{"compound": "C", "space_group": "Fd-3m", "system": "Nb on C's site, charge -1, spin 1, about Td symmetry, nucleus: C with 4 C at 1.52 to 1.54 Å, 5.07 Å from the atom with the most spin, mean of 12 alike", "method": "PBEsol on HSE06 geometries", "A_iso(¹³C) [MHz]": 2.01, "¹³C anisotropic hyperfine parameter b (A∥ = a + 2b) [MHz]": 0.09, "Voronoi spin population of the atom [electrons]": 0.002}
{"compound": "4H-silicon carbide", "system": "substitutional Mg on the Si site neighboring substitutional B on the Si site, 4H polytype, charge 0, spin 3/2, on the quasi-cubic site of Si and the quasi-cubic site of Si, about C1 symmetry, nucleus: C with 1 B at 1.67 Å, 2 Si at 1.88 to 1.89 Å and 1 Mg at 2.12 Å, with the most spin", "method": "HSE06", "remark": "the ground state is unsure", "A_iso(¹³C) [MHz]": 19.3, "¹³C anisotropic hyperfine parameter b (A∥ = a + 2b) [MHz]": 16.9, "Voronoi spin population of the atom [electrons]": 0.555, "s-orbital spin population in the atom's PAW sphere [electrons]": 0.018, "p-projected spin magnetization within the atom's PAW sphere [electrons]": 0.301}